Computed values

Calculations on a 2D slab of S3 Sn2 Te1 (#12) (1 ML) with rVV10 yield a ΔEf of -0.27 eV per atom.
With DFT-r2SCAN, we obtain for Bi2 Ca1 O4 (#43) (remark: doubtful: it includes the strain energy of another functional's geometry) a ΔEf of -1.77 eV per atom.
With DFT (LDA), we obtain for Au1 Br4 Cu1 I2 Rb2 (#69) (remark: doubtful: it includes the strain energy of another functional's geometry) a ΔEf of -1.04 eV per atom.
Calculations on Lu3Sc3Al2N (Fmm2) with r2SCAN+SOC yield a ΔEf of -0.70 eV per atom.
With r2SCAN+rVV10, we obtain for S1 Se1 Si2 (#1) a ΔEf of -0.43 eV per atom.
With rMS-RPBEl, we obtain for B2 Cu5 Pd5 (#216) (remark: doubtful: it includes the strain energy of another functional's geometry) a ΔEf of -0.19 eV per atom.
Calculations on GeSeS (Pc) with rev-vdW-DF2 yield a ΔEf of -0.30 eV per atom.
Calculations on Cu4Al4Te3SeS4 (P1) with PET-MAD-S 1.6+D3(BJ) (machine-learned potential) yield a ΔEf of -0.71 eV per atom.